DFT results

[r2SCAN+rVV10] monoclinic RbHgSbSe3 (#14): formation energy = -0.6 eV per atom
[DFT-r2SCAN] trigonal BaSi2 (#164): formation energy = -0.4 eV per atom [lab value: BaSi2 (Pnma): formation enthalpy = -36.6 kcal/mol (298 K)]
[r2SCAN+U] monoclinic Li3V2(PO4)3: formation energy = -2.6 eV per atom
[DFT-r2SCAN] cubic Li-Tl compound Li3Tl (#225): formation energy = -0.3 eV per atom
[r2SCAN+rVV10] tetragonal Pa-In-Bi compound PaInBi2 (#123): formation energy = -0.2 eV per atom
[DFT-r2SCAN] tetragonal Y-Ir-Cu compound Y2IrCu (#123): formation energy = -0.6 eV per atom
[DFT-r2SCAN] monoclinic La-Ni-Pd compound La3NiPd (#12): formation energy = -0.4 eV per atom
[DFT-r2SCAN] hexagonal Hf-Co-Ni compound Hf3Co2Ni3 (#189): formation energy = -0.3 eV per atom
[DFT-r2SCAN] Ag2Se2O7 (P-1): formation energy = -0.5 eV per atom
[DFT-r2SCAN] orthorhombic Ru2GaB (ruthenium gallium boride) (#63): formation energy = -0.4 eV per atom
[r2SCAN+rVV10] monoclinic C16H4F8S4 (#14): formation energy = -0.4 eV per atom
[DFT-r2SCAN] orthorhombic La-Ga-Al compound LaGa4Al2 (#71): formation energy = -0.4 eV per atom
[r2SCAN+rVV10] C2H6N4S (P-1): formation energy = -0.2 eV per atom
[DFT-r2SCAN] monoclinic Hf2Ti4N3S3 (#15): formation energy = -1.7 eV per atom
[r2SCAN+rVV10] CoPt2Se6 (C2/m): formation energy = -0.4 eV per atom
[DFT-r2SCAN] tetragonal Zr-Au-Al compound Zr12AuAl3 (#123): formation energy = -0.3 eV per atom
[DFT-r2SCAN] trigonal Mg-Ir-Pt compound Mg6Ir2Pt (#164): formation energy = -0.4 eV per atom
[DFT-r2SCAN] tetragonal Rh-Pd-Pt compound Rh2PdPt3 (#123): formation energy = 0.0 eV per atom
[DFT-r2SCAN] monoclinic TaVSb4 (tantalum vanadium antimonide) (#8): formation energy = -0.1 eV per atom
[DFT-r2SCAN] tetragonal Mg-Zr-Zn compound MgZr3Zn4 (#139): formation energy = -0.3 eV per atom
[r2SCAN+U] Mn2FeSnO6 (P1): formation energy = -1.9 eV per atom
[DFT-r2SCAN] Y3VPt12 (P4/mmm): formation energy = -0.9 eV per atom
[r2SCAN+U] trigonal Cs3AcNp2O9 (cesium actinium neptunium oxide) (#164): formation energy = -2.8 eV per atom
[r2SCAN+rVV10] tetragonal K2ZnSn2Se6 (potassium zinc tin selenide) (#130): formation energy = -0.9 eV per atom